Computed values

LDA gives a (112̄0)-oriented surface of ordered Ga₀.₅Al₀.₅P (space group R3̄m) (5.8 Å thick layer) an ionisation energy of 5.10 eV.